Computed values

r²SCAN+rVV10 gives Te₂O₃F₂ (P-1) an effective mass of electrons at an angle of 39° to the crystallographic b axis of 0.66 m_e, an effective electron mass at 28° to the ab-plane normal of 0.90 m_e and an electron effective mass along a direction 38° from [100] of 1.6 m_e.

r²SCAN+rVV10 predicts that Na₂TlAcBr₆ (R3) has a conduction-band effective mass parallel to the ab plane of 1.7 m_e and an electron effective mass along the c axis of 1.9 m_e.